At the r2SCAN level, Co<sub>3</sub>N<sub>2</sub> (space group I4/mmm) (remark: doubtful: it includes the strain energy of another functional's geometry) shows a formation energy from the elements of 0.3 eV atom⁻¹.
According to r²SCAN+D3(BJ), CsRbCa2Sb2 (space group P4mm) (remark: doubtful: it includes the strain energy of another functional's geometry) has a formation energy from the elements of -1.0 eV atom⁻¹.
According to PBEsol, Au2In2S3Te (space group C2) (remark: without LO-TO splitting) has a highest Γ-point phonon frequency of 331 1/cm.
According to r2SCAN, InKP<sub>2</sub>S<sub>7</sub> (space group C2) (remark: doubtful) has a hole effective mass m<sub>h</sub>* harmonically averaged over directions of 1.312 m₀.
At the HSE12s+SOC level, Nb<sub>5</sub>Ta (space group P-62m) (with the lattice vectors of Hf<sub>5</sub>Ta) shows a theoretical bandgap energy of 0.0 eV.
At the HSE12 level, FeKO<sub>3</sub> (space group R-3) shows a theoretical bandgap energy of 2.6 eV.
At the PBEsol level, Ir<sub>2</sub>Si<sub>2</sub>Y (space group P4/nmm) (uniaxial [001] strain of +2.4%) shows a DOS within ~0.2 eV of E<sub>F</sub> of 0.536 states/eV per atom, a ΔE vs. the undeformed cell of 4.982 meV per atom and a uniaxial stress (tension positive) of 4.180 GPa.
According to optB88-vdW, S<sub>5</sub>Se<sub>3</sub>Sn<sub>3</sub>V (space group Cm) has a theoretical bandgap energy of 0.0 eV.
According to AM05, Ag4Cu5Al3 (space group P3m1) has a DOS within ~0.4 eV of E<sub>F</sub> of 0.262 states/eV per atom.
According to GW (G0W0 from PBEsol), ScInAl2N4 (space group P3m1) (-3% uniaxial strain along [0001]) has a theoretical bandgap energy of 3.0 eV.
At the HSE12 level, Fe<sub>6</sub>GaIr (space group R-3m) shows a net magnetic moment μ of 2.4 μ_B/atom.
At the LDA level, BaCuLaMg<sub>2</sub> (space group P4/mmm) shows a DOS within ~0.2 eV of E<sub>F</sub> of 1.054 states/eV per atom.
According to PBEsol, AgZnZr<sub>6</sub> (space group Pm-3) has a formation energy from the elements of -0.1 eV atom⁻¹.
According to SevenNet-0 (machine-learned potential), ordered Mg<sub>0.5</sub>Zn<sub>0.5</sub>Pd (space group Pm-3m) has a formation energy from the elements of -0.7 eV atom⁻¹.
At the SG4 level, AgCrLiO<sub>4</sub> (space group I-4) (uniaxial [001] strain of +3.6%) shows a median energy of optical transitions of 4.292 eV, a ΔE vs. the undeformed cell of 1.384 meV per atom and a uniaxial stress (tension positive) of 0.901 GPa.
According to BEEF-vdW, Nb<sub>2</sub>Ni<sub>7</sub> (space group C2/m) has a DOS within ~0.2 eV of E<sub>F</sub> of 0.765 states/eV per atom.